First-principles data

r²SCAN+SOC predicts that the (101) surface of Ca2Rh [I4/mcm] (6.9 Å film) has a D(E) averaged from about 0.2 eV below to about 0.2 eV above E$_{F}$ of 0.833 states/eV per atom. HSE06 hybrid DFT gives the (101) surface of Ti5Zn4Al [P4/mmm] (8.3 Å film) a D(E) averaged from about 0.2 eV below to about 0.2 eV above E$_{F}$ of 0.362 states/eV per atom, a spin polarization near the Fermi level of 4.59 % and a highest spin magnetic moment among all atomic sites of 1.488 μ_B. HSE06 hybrid DFT gives the (0001) surface of Nb2W5 [R-3m] (19.3 Å film) a D(E) averaged from about 0.2 eV below to about 0.2 eV above E$_{F}$ of 0.514 states/eV per atom. DFT-LDA predicts that the (10-10) surface of MoCo5 [P-62m] (15.1 Å film) has a D(E) averaged from about 0.2 eV below to about 0.2 eV above E$_{F}$ of 1.431 states/eV per atom, a spin polarization near the Fermi level of -33.36 % and a highest spin magnetic moment among all atomic sites of 1.428 μ_B. DFT-LDA predicts that the (10-10) surface of Sr6ZnBi2 [P-62m] (22.9 Å film) (remark: doubtful) has a D(E) averaged from about 0.2 eV below to about 0.2 eV above E$_{F}$ of 0.517 states/eV per atom. r2SCAN meta-GGA predicts that the (001) surface of Pd5AuAl6 [P2/m] (6.5 Å film) has a D(E) averaged from about 0.2 eV below to about 0.2 eV above E$_{F}$ of 0.415 states/eV per atom. HSE06 hybrid DFT gives the (001) facet of monoclinic Au2 Ga5 [C2/c] (film 12.3 angstroms in thickness) a D(E) averaged from about 0.2 eV below to about 0.2 eV above E$_{F}$ of 0.265 states/eV per atom. r2SCAN meta-GGA gives orthorhombic Nb1 O4 V1 [Cmm2] a D(E) averaged from about 0.2 eV below to about 0.2 eV above E$_{F}$ of 0.159 states/eV per atom, a spin polarization near the Fermi level of 99.63 % and a highest spin magnetic moment among all atomic sites of 1.589 μ_B. DFT-LDA gives a (100) film of Zr2Nb (about 8 Å thick) a D(E) averaged from about 0.2 eV below to about 0.2 eV above E$_{F}$ of 1.416 states/eV per atom. N12 gives the (11$\bar{2}$0) facet of hexagonal Fe1 Ge1 Ni1 [P6$_{3}$/mmc] (film 8.0 angstroms in thickness) (remark: not the ground state) a D(E) averaged from about 0.2 eV below to about 0.2 eV above E$_{F}$ of 1.141 states/eV per atom, a spin polarization near the Fermi level of -57.44 % and a highest spin magnetic moment among all atomic sites of 2.430 μ_B. r²SCAN+D3(BJ) gives rhombohedral In1 Sb2 Te4 [R$\bar{3}$m] a D(E) averaged from about 0.2 eV below to about 0.2 eV above E$_{F}$ of 0.421 states/eV per atom. r²SCAN+D3(BJ)+SOC predicts that the (110) facet of tetragonal Sb4 V5 [I4/m] (film 6.9 angstroms in thickness) has a D(E) averaged from about 0.2 eV below to about 0.2 eV above E$_{F}$ of 0.603 states/eV per atom.